DFT results

We ran PET-OMat-S (machine-learned potential) on InPb$_{2}$Pd$_{9}$ (P$\bar{3}$m1) and found that its elastic constant C44 is 37.76 GPa, its Poisson's ratio (Hill average) is 0.349, its longitudinal speed of sound in a polycrystal is 3.937 km/s, its transverse speed of sound in a polycrystal is 1.894 km/s and its elastic Debye temperature is 246.1 K.
When In$_{5}$Ni$_{2}$Zr (I4/mmm) is calculated with MACE-MPA-0 (machine-learned potential), the elastic constant C44 is 41.87 GPa, the Poisson's ratio (Hill average) is 0.321, the longitudinal speed of sound in a polycrystal is 4.019 km/s, the transverse speed of sound in a polycrystal is 2.066 km/s and the elastic Debye temperature is 256.9 K.
We ran PET-OMAD-S (machine-learned potential) on In2GaBN4 (I-42m) and found that its elastic constant C44 is 118.3 GPa, its Poisson's ratio (Hill average) is 0.284, its longitudinal speed of sound in a polycrystal is 6.746 km/s, its transverse speed of sound in a polycrystal is 3.708 km/s and its elastic Debye temperature is 545.1 K.
When In5AlP4Bi2 (P3m1) is calculated with SevenNet-l3i5 (machine-learned potential), the elastic constant C44 is 10.68 GPa, the Poisson's ratio (Hill average) is 0.354, the longitudinal speed of sound in a polycrystal is 3.459 km/s, the transverse speed of sound in a polycrystal is 1.642 km/s and the elastic Debye temperature is 178.2 K.
When Al$_{5}$Ni$_{2}$Ti (I4/mmm) is calculated with EAM (force field) (remark: doubtful: it relaxed to a cell whose proportions differ from the given one's by over 8%), the elastic constant C44 is 40.83 GPa, the Poisson's ratio (Hill average) is 0.310, the longitudinal speed of sound in a polycrystal is 5.319 km/s, the transverse speed of sound in a polycrystal is 2.793 km/s and the elastic Debye temperature is 372.4 K.
When As$_{7}$GaIn$_{6}$ (R3) is calculated with MACE-MPA-0 (machine-learned potential), the elastic constant C44 is 18.78 GPa, the Poisson's ratio (Hill average) is 0.321, the Vickers hardness (empirical estimate) is 3.276 GPa, the longitudinal speed of sound in a polycrystal is 3.951 km/s, the transverse speed of sound in a polycrystal is 2.028 km/s and the elastic Debye temperature is 220.5 K.
We ran EAM (force field) on CoFe$_{2}$Pt (P$\bar{6}$m2) and found that its elastic constant C44 is 37.80 GPa, its Poisson's ratio (Hill average) is 0.388, its longitudinal speed of sound in a polycrystal is 4.159 km/s, its transverse speed of sound in a polycrystal is 1.779 km/s and its elastic Debye temperature is 261.4 K.
When BaFeLaMg$_{2}$ (P4/mmm) is calculated with SevenNet-l3i5 (machine-learned potential), the elastic constant C44 is 2.60 GPa, the Poisson's ratio (Hill average) is 0.359, the longitudinal speed of sound in a polycrystal is 3.413 km/s, the transverse speed of sound in a polycrystal is 1.602 km/s and the elastic Debye temperature is 172.6 K.
We ran PET-OMat-S (machine-learned potential) on IrAgNi2Al4 (R-3m) and found that its elastic constant C44 is 52.00 GPa, its Poisson's ratio (Hill average) is 0.335, its longitudinal speed of sound in a polycrystal is 5.359 km/s, its transverse speed of sound in a polycrystal is 2.670 km/s and its elastic Debye temperature is 373.8 K.
We ran PET-OMat-S (machine-learned potential) on HgInPS (R3m) and found that its elastic constant C44 is 21.76 GPa, its Poisson's ratio (Hill average) is 0.299, its longitudinal speed of sound in a polycrystal is 3.789 km/s, its transverse speed of sound in a polycrystal is 2.029 km/s and its elastic Debye temperature is 225.8 K.
When Al$_{2}$BaO$_{8}$V$_{2}$ (P$\bar{3}$) is calculated with SevenNet-l3i5 (machine-learned potential), the elastic constant C44 is 19.66 GPa, the Poisson's ratio (Hill average) is 0.358, the longitudinal speed of sound in a polycrystal is 5.604 km/s, the transverse speed of sound in a polycrystal is 2.638 km/s and the elastic Debye temperature is 345.7 K.
We ran MACE-MPA-0 (machine-learned potential) on As$_{2}$GaNi$_{7}$ (I4/mmm) and found that its elastic constant C44 is 84.06 GPa, its Poisson's ratio (Hill average) is 0.361, its longitudinal speed of sound in a polycrystal is 5.315 km/s, its transverse speed of sound in a polycrystal is 2.475 km/s and its elastic Debye temperature is 355.1 K.
When Cu$_{2}$PbRhSc$_{4}$ (R$\bar{3}$m) is calculated with PET-OMat-S (machine-learned potential), the elastic constant C44 is 36.05 GPa, the Poisson's ratio (Hill average) is 0.324, the longitudinal speed of sound in a polycrystal is 4.354 km/s, the transverse speed of sound in a polycrystal is 2.224 km/s and the elastic Debye temperature is 278.1 K.
We ran MACE-MPA-0 (machine-learned potential) on CdPt$_{2}$Sc (P4/mmm) (cell parameters taken from ScPt$_{2}$Zn) and found that its elastic constant C44 is 95.58 GPa and its Poisson's ratio (Hill average) is 0.385.
We ran MACE-MPA-0 (machine-learned potential) on CoNi3Pd4 (R3m) and found that its elastic constant C44 is 66.12 GPa, its Poisson's ratio (Hill average) is 0.321, its longitudinal speed of sound in a polycrystal is 5.147 km/s, its transverse speed of sound in a polycrystal is 2.644 km/s and its elastic Debye temperature is 371.2 K.
We ran EAM (force field) on Al$_{5}$Pt$_{2}$Ti (I4/mmm) (remark: doubtful: it relaxed to a cell whose proportions differ from the given one's by over 8%) and found that its elastic constant C44 is 44.76 GPa, its Poisson's ratio (Hill average) is 0.363, its longitudinal speed of sound in a polycrystal is 4.873 km/s, its transverse speed of sound in a polycrystal is 2.259 km/s and its elastic Debye temperature is 301.4 K.